Simulation summary

| compound | space group | theory | result |
|---|---|---|---|
| Sc₂PdAg | No. 123 | BEEF-vdW | lowest optical phonon frequency at Γ (imaginary shown as negative) 83.61 cm-1 |
| InAl₂NSb₂ | No. 44 | PET-MAD-S 1.6 (machine-learned potential) | bulk modulus B 66 GPa |